Simulation summary

ScAlB2 [R3m, #160] was studied in DFT (r2SCAN), where its modulus of rigidity (G) equals 112 GPa and its Young's modulus E equals 265 GPa.